Computed values

GaNbO4 (space group P2/m) by PBEsol => CBM effective mass 0.54 m_0
NbWMoSi6 (space group Fmm2, orthorhombic), biaxially strained by +0.8% in the (001) plane by PBEsol => density of electronic states g(E) within roughly 0.2 eV on either side of the Fermi level 0.296 states/eV per atom, elastic strain energy 2.827 meV atom⁻¹, average in-plane normal stress (+ tensile, − compressive) 4.165 GPa